{"compound": "oxygen vacancy with incorporated chlorine near the interface of amorphous SiO2 on amorphous InGaZnO4, model 2", "system": "2.3 angstroms inside the InGaZnO4 (amorphous) from interface 1", "method": "HSE06 hybrid DFT", "remark": "one site in one model; shallow levels aren't counted", "most stable charge state over the full E_F range of the a-InGaZnO4 bandgap [e]": 1}